Simulation summary

| Crystal | Space group | System | Theory | Remark | Total-energy difference E − E(ordered Fm-3m) [meV per atom] |
|---|---|---|---|---|---|
| ZrPt2In | Pm-3m | - | HSE06 | doubtful: it includes the strain energy of another functional's geometry | 38.63 |
| TiNiCo6 | P4/mmm | P4/mmm configuration, 67% heteroatomic pairs | PBEsol | - | -13.46 |
| Cs2KYBr6 | P4/mmm | P4/mmm configuration, 33% heteroatomic pairs | PBE0 | doubtful: it includes the strain energy of another functional's geometry | 99.66 |
| ordered Pt3Al0.5In0.5 | P4/mmm | P4/mmm configuration, 67% heteroatomic pairs | HSE06 | doubtful: it includes the strain energy of another functional's geometry | -12.43 |
| Pb2AlTaO6 | P4/mmm | P4/mmm configuration, 67% heteroatomic pairs | PBEsol | - | 37.69 |
| Sr2AgBi | P4/mmm | P4/mmm order with 67% unlike pairs | PET-OMat-S (machine-learned potential) | - | 47.36 |
| Sr2AlNbO6 | P4/mmm | P4/mmm configuration, 67% heteroatomic pairs | revTPSS | doubtful: it includes the strain energy of another functional's geometry | 48.81 |
| Cs2NaScCl6 | P4/mmm | P4/mmm configuration, 33% heteroatomic pairs | optB86b-vdW | doubtful: it includes the strain energy of another functional's geometry | 99.34 |
| MgNi2Ga | P4_2/mmc | - | r2SCAN | doubtful | 19.23 |
| ScAgIn2 | P4/mmm | P4/mmm configuration, 67% heteroatomic pairs | MACE-MPA-0 (machine-learned potential) | doubtful: the cells may differ in a second way, such as a distortion that only some of them made, so their differences needn't come from the stated change | -108.3 |
| TiMoCo6 | P4/mmm | P4/mmm order with 33% unlike pairs | EAM (force field) | - | 16.29 |
| Ba2FeNbO6 | P4/mmm | P4/mmm configuration, 67% heteroatomic pairs | mBEEF | doubtful: it includes the strain energy of another functional's geometry | 19.66 |
| Cs2AgBiCl6 | P4/mmm | P4/mmm configuration, 33% heteroatomic pairs | PET-MAD-S 1.6+D3(BJ) (machine-learned potential) | - | 61.12 |
| Sc2RuAu | P4_2/mmc | - | r2SCAN | doubtful | -45.09 |
| VCo2Ga | P4/mmm | P4/mmm order with 33% unlike pairs | PBEsol | doubtful | 68.92 |
| ordered Ca3Sn0.5Si0.5O | P4/mmm | P4/mmm configuration, 67% heteroatomic pairs | LAK | doubtful: it includes the strain energy of another functional's geometry | -3.524 |